First-principles data

At the GGA-PBEsol level, beta-quartz germanium oxide shows an electron effective mass m* of 0.38 m_0.